First-principles data

crystal & space group & system & functional & remark & result \\
\hline
CdZn2O3 & Cmc21 & - & MACE-MPA-0 (machine-learned potential) & - & atomic volume 13.7 A^3/atom \\
CoC14N2H18O5 & Pm & chlorine at the oxygen position (site 1 of 5), on 1 of 5 sublattice sites & HLE17 & - & total spin moment per cell 1.994 Bohr magnetons; highest spin magnetic moment among all atomic sites 2.519 Bohr magnetons \\
Sr2CrNbO6 & Fm-3m & - & r2SCAN & not the ground state & atomic volume 12.3 A^3/atom \\
zircon (ZrSiO4) & - & sodium at the silicon position, on 1 of 6 sublattice sites & r2SCAN & - & total spin moment per cell 3 Bohr magnetons; highest spin magnetic moment among all atomic sites 0.866 Bohr magnetons \\